DFT results

We ran PBEsol ΔSCF on r2SCAN+rVV10 geometries on a C atom (in C10H14CuO4; bonded to 3 H and C, and to Mo of the surface) of the adsorbed product of the step Cu(acac)2 → Cu(acac)* + acac* on bare Mo(110) (coverage 0.89 per nm²) (remark: its lab check passed, but had no case like this; the product may have lower forms) and found that its C 1s XPS peak position on a Fermi-referenced binding-energy scale calibrated with one measured line is 285.04 eV.